PET-OMat-S (machine-learned potential) gives Sr₂ZnCd₃Ge₂Si₂ [C2, monoclinic] a lowest optical phonon frequency at Γ (imaginary shown as negative) of 12.90 1/cm. optB88-vdW predicts that K₂TlAsCl₆ [R3, rhombohedral] (-0.8% biaxial strain in the (11-20) plane) has a computed minimum direct band gap of 2.299 eV.